Computed values

When oxygen atoms inserted at random interstitial positions in TiSi₂ [Cmcm, no. 63] (6.1 defects per 100 lattice sites) is calculated with LDA on PBEsol geometries (remark: the interstitials may not be on their most stable site), the energy difference per interstitial atom for the alternative start on the site located by a subsequent DFT search is -0.11 eV.
We ran DFT (PBEsol) on W-for-Al substitution at the CSL interface of Al₃Sc(111) and WC-type TaN(0001) (N-terminated) (area per solute 0.87 nm², supercell with 1:4 surface cells, rotation angle 0°, in-plane strains in TaN of -1.6% and -1.6%) (remark: the same calculation in r2SCAN missed its lab check; an idealized interface, with no sites tried inside the TaN; a lower, rearranged form isn't counted; the conductor would break within itself first; the fracture surfaces are metastable) and found that its change in ideal work of separation per segregant atom, Rice-Wang thermodynamic model, segregant on the Al₃Sc fracture surface (negative if embrittling) is 0.35 eV.
We ran DFT (r2SCAN) on one impact of a neutral 50 eV Ar atom on H-passivated Si(111) (one H per top Si) after 5.2 per nm² of H-to-F exchange (normal incidence, aim point 0.1 Å from the highest-lying Si, line–atom distances 0.10 Å (H, 1.5 Å above top) and 0.10 Å (Si, at top), 0 K slab, at the peak of the force on the projectile) (remark: not checked against measurements; one trajectory, not a mean) and found that its E_pot − E_pot(slab at rest, projectile at ∞) is 12.37 eV.
We ran binary-encounter-Bethe (BEB) theory on G0W0 levels//ωB97X-D3(BJ) on gaseous AlH(NEt2) (name: (diethylamido)hydridoaluminium) (remark: not checked against measurements) and found that its total electron impact ionisation cross-section at 8 eV is 0.0739 Å², its total electron impact ionisation cross-section at 10 eV is 0.719 Å², its total electron impact ionisation cross-section at 12 eV is 1.48 Å², its total electron impact ionisation cross-section at 15 eV is 3.54 Å², its total electron impact ionisation cross-section at 20 eV is 7.72 Å² and its total electron impact ionisation cross-section at 30 eV is 13.5 Å².
When the third transition state in the aqueous cleavage of the Si-N bond of Si(NH2)F2-NHSiH3 (a cluster model of silicon nitride) by HF2⁻ with NH4⁺ (3 further explicit waters, etchant at 1 mol/L, its parts already together, associative path; at this point: Si-O forms) is calculated with ωB97M-V/SMD//B3LYP-D4, the Wiberg bond index of the Si–N bond to the leaving group is 0.75, the partial charge on the central Si from IAO population analysis is 1.95 e, the IAO atomic charge on the departing N atom is -1.21 e and the Wiberg index of the developing Si···O bond is 0.09.
We ran optB88-vdW//rev-vdW-DF2 on CH2CHCHCH2 adsorbed on Ir(100) (remark: the same calculation in rev-vdW-DF2 missed its lab check) and found that its adsorption energy E_ads (negative = bound) is -2.94 eV and its formation energy referenced to gas-phase CH₄ and H₂ is 1.76 eV.
When the reaction O-GaEt2* + OH → O-GaEt(CH2CH2)* + H2O (hydrogen abstraction by a radical; following O-H* + GaEt3 → O-GaEt2* + C2H6; the grafted Ga is bonded to one O and one OH of the surface) on α-cristobalite SiO₂(101) surface with 4.9 single silanol groups/nm² (1.63 nm² surface cell) is calculated with HSE06-D3(BJ)//r2SCAN+rVV10 (remark: not checked against measurements), the reaction energy from separated reactants to separated products is -0.94 eV, the energy of the adsorbed products relative to the separated reactants, prior to desorption is -1.49 eV and the energy of desorption of the volatile reaction product is 0.55 eV.
When N on O's site with added F near the interface of amorphous HfO2 on amorphous In2O3 (0.6 Å into the amorphous In2O3 from interface 1) is calculated with hybrid DFT (HSE06) (remark: one site in one model; the defect moves or rebonds away from this site; its depth differs with its charge), the M_tot (spin) for charge state +4 is 0.00 μB.
When a Sb dopant on a Ga site in zinc-blende GaP (charge -1, spin 1/2, about C3v symmetry, nucleus: Ga with 4 P at 2.35 to 2.37 Å, 3.29 Å from the atom with the most spin, mean of 3 alike) is calculated with hybrid DFT (HSE06), the integrated spin magnetization in the atom's Voronoi volume is 0.018 electrons, the atomic s spin population ρ_s (PAW sphere) is -0.002 electrons, the l = 1 component of the spin population in the atom's PAW sphere is -0.002 electrons and the integrated d spin density inside the atomic PAW sphere is 0.009 electrons.
When a F dopant on an O site in alpha-NbO₂ [I4₁/a, no. 88] (16f Wyckoff site, 3 Nb neighbours, mean distance 2.08 Å) is calculated with DFT (r2SCAN), the shortest F–Nb bond length, q = +1 is 2.11 angstrom and the off-center displacement of F (charge state +1) is 0.05 angstrom.
When an added F atom (bonded to 1 Si at 1.62 Å; 0.3 Å into the amorphous SiO2 from the interface) at a Si dangling bond (backed by three Si, a centre of the Pb family) with added F (charge 0; 0.3 Å into the Si0.75Ge0.25 from the interface) in a stack of SiO₂ on the (110) surface of Si₀.₇₅Ge₀.₂₅ constrained in plane to the silicon lattice is calculated with r2SCAN ΔSCF on HSE06 geometries (remark: atoms' shifts narrowly missed their lab check; one small model of the interface), the F 1s BE referenced to the Si₀.₇₅Ge₀.₂₅ VBM (calibrated to a single experimental peak) is 685.43 eV.
We ran hybrid DFT (HSE06) on an O vacancy near the interface of HfO2 on Si(001) (1.1 Å into the amorphous HfO2 from interface 1, the upper (001) face of Si against HfO2, total charge 0, reaction: the O vacancy + H2 → 2 H on its cations) (remark: one path at one site in one model; the bonds that change differ from those named; an end point may not be fully relaxed; more than one step, with one saddle converged; the reactants have a lower arrangement; not checked against measurements) and found that its forward barrier height is 0.61 eV.
We ran harmonic transition-state theory on RPBE//rev-vdW-DF2 on the reaction (CH3)2NNH2* → CH3N(CH2)NH2* + H* on Mo(110) precovered with 5.3 I per nm² (1.12 nm² cell) (remark: the barrier may be too high, as the path starts above the reactants' lowest state; any barrier to entering the layer is left out; may be too fast, as any rise to the separated fragments isn't counted) and found that its log₁₀ of the reaction probability per gas-surface collision at 300 °C, without blocking by the layer is -19.5.
We ran PBEsol on HSE06 geometries on a pair made of an In dopant on a Hf site and a H interstitial in baddeleyite-type HfO₂ (charge -1, spin 1/2, about C1 symmetry, nucleus: Hf with 7 O at 2.04 to 2.24 Å, 3.54 Å from the atom with the most spin) (remark: hardly checked against measurements for such a metal; this charge is never the stable one; the orbital term is left out, and may be large; the isotropic part lacks core polarization) and found that its ¹⁷⁷Hf isotropic hyperfine parameter a_iso is 12.1 MHz and its axial part (A∥ − A_iso)/2 of the ¹⁷⁷Hf hyperfine tensor is -0.42 MHz.
When Li on Ga's site next to O on N's site in wurtzite GaN [P63mc] (charge +1, spin 1, about C1 symmetry, nucleus: Li with 1 O at 1.91 Å and 3 N at 1.94 to 2.31 Å, part of the defect, 2.23 Å from the atom with the most spin) is calculated with DD-PBE0 on HSE06 geometries, the ⁷Li isotropic hyperfine coupling constant is -4.34 MHz, the anisotropic ⁷Li hyperfine constant b (A∥ = a + 2b) is -1.38 MHz, the C_Q(⁷Li) is 0.29 MHz and the integrated spin magnetization in the atom's Voronoi volume is 0.062 electrons.
When gaseous Ti(CH2Ph)Cl3 (name: (benzyl)trichlorotitanium) is calculated with ωB97M-V//ωB97X-D3(BJ), the energy change on structural relaxation of the cation after vertical ionization is -0.37 eV and the ΔE for anion relaxation from the neutral equilibrium structure is -0.49 eV.